Calculated properties

With DFT-r2SCAN, we obtain for Sc6MoBi2 intermetallic (space group P-62m) a zz component of the Mo electric-field-gradient tensor in its principal axis system of 12.0 ×10²¹ V/m², a η of the EFG at Mo of 0.00, an absolute value of the nuclear quadrupole coupling constant of molybdenum of 6.38 MHz, a highest NQR transition frequency for Mo of 1.91 MHz, a zz component of the Bi electric-field-gradient tensor in its principal axis system of 0.35 ×10²¹ V/m² and a η of the EFG at Bi of 0.00.
Calculations on Ti3Mn2Ga3 intermetallic (space group P-62m) with DFT-r2SCAN yield a zz component of the Ti electric-field-gradient tensor in its principal axis system of 4.29 ×10²¹ V/m², a η of the EFG at Ti of 0.05, an absolute value of the nuclear quadrupole coupling constant of titanium of 25.6 MHz, a highest NQR transition frequency for Ti of 5.50 MHz, a zz component of the Mn electric-field-gradient tensor in its principal axis system of 1.33 ×10²¹ V/m² and a η of the EFG at Mn of 0.00.